First-principles data

Compound	Space group	Theory	Bulk modulus [GPa]
AlCoFe₆	P4/mmm, No. 123	SevenNet-l3i5 (machine-learned potential)	218